Calculated properties

## bare Ru(0001) surface, band of the symmetric Ru-C stretch of CH3 bonded to three Ru (one mode per cell) at the reacting site before the step Me* + H* → CH4 (earlier: CH4 dissociates at a bond to H), 1.0 nm² cell
r2SCAN+rVV10 results
bond length averaged over the stretching bonds: 2.286 Å
axial component of the bond's Cartesian interatomic force constant: 2.2 eV/Å²

## clean β-Si₃N₄(0001) slab, band of the C-C stretch of CH3 bonded to C (mixed with the N-C stretch of CH2 bonded to C and N; the 3rd highest in wavenumber of 3 such; one mode per cell) at the reacting site after the step Hf(NEtMe)4 → Hf(NEtMe)3* + NEtMe*, 1.5 nm² cell
r2SCAN+rVV10 results
remark: the product may have lower forms
bond length averaged over the stretching bonds: 1.527 Å
axial component of the bond's Cartesian interatomic force constant: 17.4 eV/Å²
contribution of the assigned motion to the band: 37 %

## (101) surface of α-cristobalite SiO₂ with 4.9 Q³ silanols/nm², band of the Hf-O stretch of OH bonded to Hf (mixed with the bend of OH bonded to Hf; the 3rd highest in wavenumber of 3 such; 2 modes per cell) at the reacting site before the step Hf-O-H* + InMe3 → Hf-O-InMe2* + CH4 (earlier: HfCl4 binds at O-H and loses Cl as HCl, then H2O replaces the grafted group's Cl with OH, releasing HCl (three times)), 1.6 nm² cell
rev-vdW-DF2 results
bond length averaged over the stretching bonds: 2.028 Å

## hydroxylated (1̄11)-oriented monoclinic HfO₂ surface with 2.3 × 10¹⁴ terminal and 2.3 × 10¹⁴ bridging OH per cm², band of the Hf-O stretch of O bonded to Hf and Mo (mixed with the antisymmetric Hf-O stretch of O bonded to three Hf and Mo; the higher in wavenumber of 2 such; 2 modes per cell) at the reacting site after the step O-H* + O-MoO2Cl* → (O)2MoO2* + HCl (earlier: MoO2Cl2 binds at O-H and loses Cl as HCl), 1.3 nm² cell
rev-vdW-DF2 results
remark: other bonds also changed, which the equation doesn't show; the product may have lower forms
bond length averaged over the stretching bonds: 2.102 Å

## NH₂/H-terminated AlN(101̄0) (one NH₂ on each surface Al, one H on each surface N), band of the antisymmetric N-H stretch of NH2 bonded to Hf (2 modes per cell) at the reacting site before the step N-H* + N-Hf(NH2)3* → (N)2Hf(NH2)2* + NH3 (earlier: HfCl4 binds at N-H and loses Cl as HCl, then NH3 replaces the grafted group's Cl with NH2, releasing HCl (three times)), 0.9 nm² cell
GGA-PBEsol results
remark: another conformer than in r2SCAN+rVV10
bond length averaged over the stretching bonds: 1.022 Å

## NH₂/H-terminated GaN(101̄0) (one NH₂ on each surface Ga, one H on each surface N), band of the symmetric C-H stretch of CH3 bonded to Si (3 modes per cell) at the reacting site after the step N-H* + SiMe3(NMe2) → N-SiMe3* + HNMe2, 1.0 nm² cell
rev-vdW-DF2 results
remark: the product may have lower forms
bond length averaged over the stretching bonds: 1.103 Å

## OH-terminated amorphous InGaZnO₄ (6.9 OH nm⁻²), band of the symmetric Si-Cl stretch of Cl bonded to Si (mixed with the skeletal bend at Si bonded to two Cl, O and Si; Si-Si stretch of Si bonded to three Cl and Si; the 3rd highest in wavenumber of 3 such; one mode per cell) at the reacting site after the step O-H* + Si2Cl6 → O-Si(SiCl3)Cl2* + HCl (SiCl3 = trichlorosilyl), 1.2 nm² cell
r2SCAN+rVV10 results
remark: one small patch, and a learned potential made the glass; the product may have lower forms
bond length averaged over the stretching bonds: 2.054 Å
axial component of the bond's Cartesian interatomic force constant: 14.1 eV/Å²
contribution of the assigned motion to the band: 45 %

## ZrO₂(1̄11) (monoclinic, clean surface), band of the Hf-O stretch of O bonded to Hf and two Zr (mixed with the skeletal bend at Zr bonded to seven O; one mode per cell) at the reacting site after the step HfCl4 → HfCl3* + Cl*, 1.3 nm² cell
r2SCAN+rVV10 results
remark: the product may have lower forms
bond length averaged over the stretching bonds: 1.970 Å
axial component of the bond's Cartesian interatomic force constant: 14.1 eV/Å²
contribution of the assigned motion to the band: 41 %

## hydroxyl-covered (0001) face of alpha-Al₂O₃ with 15.3 bridged OH groups/nm², band of the symmetric Ru-C stretch of C bonded to O and Ru (mixed with the skeletal bend at C bonded to O and Ru; one mode per cell) at the reacting site after the step Ru(chd)(CO)3 → Ru(chd)(CO)2* + CO (chd = 1,3-cyclohexadiene), 1.4 nm² cell
r2SCAN+rVV10 results
remark: the product may have lower forms
bond length averaged over the stretching bonds: 1.873 Å
axial component of the bond's Cartesian interatomic force constant: 11.6 eV/Å²
contribution of the assigned motion to the band: 62 %

## bare InAs(110), band of the symmetric N-C stretch of CH3 bonded to N (one mode per cell) at the reacting site after the step SiMe3(NMe2) → SiMe3* + NMe2*, 1.6 nm² cell
rev-vdW-DF2 results
remark: the product may have lower forms
bond length averaged over the stretching bonds: 1.448 Å

## Ge(111) slab with a single H atom adsorbed on every top-layer atom, band of the Ge-H stretch of GeH bonded to three Ge (5 modes per cell) at the reacting site before the step Ge-H* + Hf(NMe2)4 → Ge-Hf(NMe2)3* + HNMe2, 1.2 nm² cell
rev-vdW-DF2 results
bond length averaged over the stretching bonds: 1.560 Å

## bare Rh(111) surface, band of the C-H stretch of CH bonded to two C and Ru (5 modes per cell) at the reacting site after the step RuCp2 → Ru(C5H5)* + C5H5*, 1.0 nm² cell
r2SCAN+rVV10 results
remark: the product may have lower forms
bond length averaged over the stretching bonds: 1.080 Å
axial component of the bond's Cartesian interatomic force constant: 34.0 eV/Å²

## bare Ir(111), band of the antisymmetric C-H stretch of CH3 bonded to Si (4 modes per cell) at the reacting site after the step SiMe3* → SiMe2* + Me* (earlier: SiMe3(NMe2) dissociates at its bond to NMe2), 1.0 nm² cell
rev-vdW-DF2 results
remark: the product may have lower forms
bond length averaged over the stretching bonds: 1.105 Å

## bare Mo(110) surface, band of the O-H stretch of OH bonded to three Mo (one mode per cell) at the reacting site after the step H2O → OH* + H* (H2O dissociates at a bond to H), 1.1 nm² cell
rev-vdW-DF2 results
remark: the product may have lower forms
bond length averaged over the stretching bonds: 0.975 Å

## bare wurtzite ZnO(10-10), band of the symmetric Hf-O stretch of O bonded to Hf and three Zn (mixed with the Zn-O stretch of O bonded to Hf and three Zn; one mode per cell) at the reacting site after the step HfCl4 → HfCl3* + Cl*, 1.3 nm² cell
r2SCAN+rVV10 results
remark: the product may have lower forms
bond length averaged over the stretching bonds: 2.013 Å
axial component of the bond's Cartesian interatomic force constant: 11.7 eV/Å²
contribution of the assigned motion to the band: 54 %

## OH-modified Si(111) with one Si–OH bond at every surface Si atom, band of the O-H stretch of OH bonded to Si (3 modes per cell) at the reacting site after the step O-H* + SiMe3(NMe2) → O-SiMe3* + HNMe2, 1.2 nm² cell
r2SCAN+rVV10 results
remark: an idealized termination; the product may have lower forms
bond length averaged over the stretching bonds: 0.965 Å
axial component of the bond's Cartesian interatomic force constant: 48.5 eV/Å²

## Si₀.₅Ge₀.₅(100), dimers OH-terminated on Si and H-terminated on Ge, alternating sides along the row, band of the O-H stretch of OH bonded to Si (2 modes per cell) at the reacting site before the step O-H* + Hf(NMe2)4 → O-Hf(NMe2)3* + HNMe2, 1.2 nm² cell
rev-vdW-DF2 results
remark: one random arrangement of the alloy
bond length averaged over the stretching bonds: 0.973 Å